First-principles data

rev-vdW-DF2 run on the reaction Mo(NH3)F4* → Mo(NH2)(HF)F3* on Mo/N-terminated β-Mo2N(001) (remark: this method puts whole depositions too far uphill) finished: reaction energy (each species adsorbed separately) = 0.78 eV
r²SCAN+rVV10 run on bare Cu(111), reaction C5H4N* + H2O → pyridine + OH* at a full inhibitor layer of pyridine (bound by pyridine → C5H4N* + ½ H2; 4.7 per nm²), 1.48 nm² cell (remark: this method missed its lab check on layers' densities and losses) finished: reaction energy (from the separated reactants to the adsorbed products) = -0.53 eV, reaction energy (from the separated reactants to the separated products) = 0.17 eV, desorption energy of the gaseous product = 0.69 eV
RPBE//rev-vdW-DF2 run on *CH2NH → *CHNH + *H over Mo(321) (remark: not checked against measurements) finished: reaction energy (each species adsorbed separately) = -0.42 eV
rev-vdW-DF2//r²SCAN+rVV10 run on amorphous SiO2 with 4.1 OH per nm², reaction O-H* + HfCp2Me2 → O-Hf(C5H5)2Me* + CH4 (HfCp2Me2 = bis(cyclopentadienyl)dimethylhafnium) at a full inhibitor layer of butylphosphonic acid (bound by BuPO3H2 + OH* → PC4H10O3* + H2O; 3.4 per nm²), less one molecule per cell,, 1.45 nm² cell (remark: not checked against measurements; a spectator ligand has slipped on or left its metal; one patch of a glass that a learned potential made; the slab has a lower form) finished: reaction energy (from the separated reactants to the adsorbed products) = -0.65 eV, reaction energy (from the separated reactants to the separated products) = -0.97 eV
r²SCAN+rVV10//rev-vdW-DF2 run on elementary step CH2C* + O* → CHC* + OH* on Rh(111) (remark: not checked against measurements; the slab's lower magnetic state isn't used) finished: reaction energy (each species adsorbed separately) = 0.53 eV
rev-vdW-DF2//r²SCAN+rVV10 run on amorphous HfO2 with 6.7 OH per nm², reaction MoCl5 → MoCl4* + Cl* at a full inhibitor layer of aniline (bound by aniline + OH* → C6H6N* + H2O; 4.2 per nm²), less one molecule per cell,, 1.19 nm² cell (remark: not checked against measurements; in the adsorbed product the ligand only bridges to the surface; one patch of a glass that a learned potential made) finished: reaction energy (from the separated reactants to the adsorbed products) = -0.87 eV
optB88-vdW//rev-vdW-DF2 run on reaction AlH2(N(CH3)3)* → AlH2* + N(CH3)3* on Al-terminated γ-TiAl(110) (remark: this method puts whole depositions too far uphill) finished: reaction energy (each species adsorbed separately) = 0.05 eV
r²SCAN+rVV10//rev-vdW-DF2 run on SiF3CH3* → CH3* + SiF3* on Si-terminated TaSi2(10-12) (remark: not checked against measurements) finished: reaction energy (each species adsorbed separately) = -0.34 eV
RPBE//rev-vdW-DF2 run on reaction C2H2* → 2 CH* on Ni/Si-terminated NiSi(010) (axes b < a < c) (remark: not checked against measurements) finished: reaction energy (each species adsorbed separately) = 0.07 eV
optB88-vdW//r²SCAN+rVV10 run on W (110), bare, reaction [C5H14NSi]* + HfI4 → I* + [C5H14NSi]HfI3* at a full inhibitor layer of (dimethylamino)trimethylsilane (bound by SiMe3(NMe2) → SiC5H14N* + ½ H2; 2.0 per nm²), 1.48 nm² surface unit cell (remark: not checked against measurements) finished: reaction energy (from the separated reactants to the adsorbed products) = -0.44 eV
HSE06-D3(BJ)//r²SCAN+rVV10 run on H-covered Si(001)-2×1, reaction H* + H* → H2(g) (recombinative desorption) at facing atoms of two dimer rows (Ge-H and Ge-H), 2.36 nm² cell (remark: not checked against measurements) finished: reaction energy (to the separated products) = 1.82 eV
r²SCAN+rVV10 run on H-terminated Si(100)-(2×1), one H per surface dimer atom, reaction Si-H* + SiH3(NSi2H6) → Si-NSi2H6* + SiH4, 1.18 nm² surface unit cell (remark: not checked against measurements) finished: reaction energy (from the separated reactants to the adsorbed products) = -0.28 eV, reaction energy (from the separated reactants to the separated products) = -0.13 eV, desorption energy of the gaseous product = 0.15 eV
r²SCAN+rVV10 run on hydrogen-passivated silicon (001) 2×1 surface with one Ga neighbour in the top layer, at the nearest equivalent site not bonded to the reaction site, reaction H* + H* → H2(g) (recombinative desorption) at neighbouring atoms of two dimers in one row (Si-H and Si-H), H-free Ga, 2.36 nm² cell (remark: not checked against measurements) finished: reaction energy (to the separated products) = 2.30 eV, reaction energy (to the adsorbed products, before desorption) = 2.26 eV, desorption energy of the gaseous product = 0.04 eV
rev-vdW-DF2 run on the reaction Ta(NH3)Br2* → Ta(NH2)Br2* + H* on N-terminated ε-TaN(10-11) (remark: this method puts whole depositions too far uphill) finished: reaction energy (each species adsorbed separately) = -1.27 eV
optB88-vdW//rev-vdW-DF2 run on the reaction CH3NH2* → CH3NH* + H* on Co/Si-terminated CoSi2(110) (remark: not checked against measurements) finished: reaction energy (each species adsorbed separately) = -0.33 eV
r²SCAN+rVV10//rev-vdW-DF2 run on reaction cyclo[CH(SiCl2)CHCHCHCH]* → (Cp)* + SiCl2* on Sc/Si-terminated ScSi(010) (axes c < a < b) (remark: not checked against measurements; the program warned about an electronic state) finished: reaction energy (each species adsorbed separately) = -1.15 eV